Calculated properties

- α-cristobalite SiO2(101) surface with 4.9 single silanol groups/nm², reaction O-Ta(NMe2)4* + H2 → O-TaH(NMe2)3* + HNMe2 (co-reactant's ligand exchange; following O-H* + Ta(NMe2)5 → O-Ta(NMe2)4* + HNMe2; the grafted Ta is bonded to one O of the surface), simulation box cross-sectional area: 1.63 nm2: rev-vdW-DF2//r2SCAN+rVV10 (remark: not checked against measurements) adsorption energy E_ads of the reactant (negative = exothermic) -0.06 eV, overall reaction energy ΔE (isolated reactants → isolated products) 0.88 eV, reaction energy ΔE at the best site sampled, with reactants and products at infinite separation 0.64 eV, relative energy of the adsorbed product state before desorption (separated reactants = 0) -0.12 eV, desorption energy of the gas-phase product 1.00 eV